r2SCAN meta-GGA run on Gd2NbO5 (Cm) finished: formation energy per atom = -3.41 eV per atom
r²SCAN+rVV10 run on CdSnGe₂Te₄ (P4/mmm) finished: volume = 27.8 Å3/atom
r²SCAN+rVV10 run on Bi2Sb2Se3 (R-3m), (10-11) surface finished: surface formation energy = 0.61 J/m²
r2SCAN meta-GGA run on Be₄NiO₃ (P-4m2) finished: rigidity modulus = 132 GPa, tensile modulus = 327 GPa
r²SCAN+U run on Cu₃NiO₆ (C2/m) finished: volume = 10.4 Å3/atom
r2SCAN meta-GGA run on La₃RhSe₂ (P-3m1) finished: volume = 28.4 Å3/atom
r²SCAN+U run on gallium iron oxide (Cm) finished: rigidity modulus = 68 GPa, tensile modulus = 181 GPa
r²SCAN+rVV10 run on BiSc₂O₅ (Cc) finished: formation energy per atom = -2.83 eV per atom
r2SCAN meta-GGA run on NaRhF₄ (Pnna) finished: magnetization M = 0.00 μB per atom
r²SCAN+rVV10 run on Ag2S3O6 (C2/c) finished: mass density = 4.25 g/cc, energy of cohesion = 3.85 eV per atom
r2SCAN meta-GGA run on Ru₂IrO₅ (Pmn2₁) finished: volume = 11.2 Å3/atom
r²SCAN+rVV10 run on ordered Ge₀.₅Si₀.₅Se₂ (P2₁/c) finished: formation energy per atom = -0.40 eV per atom